Task: estimate the PET-OMat-S (machine-learned potential) result for Sb_Zn in chalcopyrite-type ZnSiP₂ (1/10 substitution).
Answer: substitution energy 3.03 eV

Task: estimate the MACE-MPA-0 (machine-learned potential) result for CoRu₇ in P6̄m2.
Answer: volume 13.6 Å³ per atom

Task: estimate the r²SCAN result for InGaAl3P5 in R3m.
Answer: lattice constant a 3.924 Å, lattice constant c 48.21 Å, density 3.258 g/cm³, mean distance to the nearest neighbour 2.379 Å and shortest distance between two atoms 2.349 Å

Q: What does r²SCAN give for ordered LuCuCoAs₁.₅P₀.₅ in C2 (remark: doubtful: the cell and its end members may not have kept one structure)?
A: The energy of mixing from LuCuCoP2 and LuCuCoAs2 in the I-4m2 structure is 2.455 meV/atom.

Q: What does HSE give for a (010)-oriented surface of ordered Hg₀.₄Zn₀.₆Se₀.₆Te₀.₄ in Cm (film thickness 4.2 Å)?
A: The mean distance to the nearest neighbour is 2.477 Å, the distance between the film's outermost nuclei is 2.870 Å and the shortest distance between two atoms is 2.383 Å.

Q: What does r2SCAN+rVV10 give for a (100)-oriented surface of MnZrGe in I4/mmm (film thickness 11.3 Å)?
A: The theoretical band gap is 0.00 eV.

Task: estimate the r²SCAN result for Ir₃Ru₂NiBa₃As₆ in F222.
Answer: density of states within about 0.4 eV of the Fermi level 0.538 states/eV per atom and energy of mixing from BaRuIrAs2 and BaNiIrAs2 in the I-4m2 structure 0.310 meV/atom

Q: What does r²SCAN give for Oᵢ⁰ in ordered SrZn₂Ge₀.₅Si₁.₅ in P4̄m2 (30-atom supercell, elemental reference states)?
A: The defect formation energy is -3.30 eV.